gaseous Ta(O)H, name: hydridooxotantalum; ωB97M-V//ωB97X-D3(BJ); Ta 6s share of the extra electron's orbital in the relaxed anion: 55 %; Ta 5d share of the extra electron's orbital in the relaxed anion: 20 %; H 1s share of the extra electron's orbital in the relaxed anion: 6 %; share of the extra electron's orbital in the relaxed anion that lies outside the free atoms' occupied shells: 17 %; root-mean-square radius of the extra electron's orbital in the relaxed anion: 2.2 Å
gaseous TaMeCl, name: chloro(methyl)tantalum; ωB97M-V//ωB97X-D3(BJ) (remark: a ground state's spin is unsure); Ta 6s share of the extra electron's orbital in the relaxed anion: 58 %; Ta 5d share of the extra electron's orbital in the relaxed anion: 36 %; share of the extra electron's orbital in the relaxed anion that lies outside the free atoms' occupied shells: 4 %; root-mean-square radius of the extra electron's orbital in the relaxed anion: 2.2 Å
gaseous TaI2, name: tantalum diiodide; ωB97M-V//ωB97X-D3(BJ) (remark: a ground state's spin is unsure); Ta 6s share of the extra electron's orbital in the relaxed anion: 53 %; Ta 5d share of the extra electron's orbital in the relaxed anion: 44 %; root-mean-square radius of the extra electron's orbital in the relaxed anion: 2.0 Å